First-principles data

[r2SCAN on r2SCAN+rVV10 geometries] isolated slab with 6 metal-atom layers built from bulk P21/c Hf₀.₅Zr₀.₅O₂ in the (111) orientation, Hf and Zr in alternate planes, bare, doped with 1 Ge for Hf per 49 Å² cell, dopants in the middle layers (remark: not checked against measurements): solution energy E_sol of Ge from rutile-type GeO₂, with release of monoclinic HfO₂ = 1.102 eV per Ge, doping-induced change in vacuum-level offset (absolute value) = 0.21 eV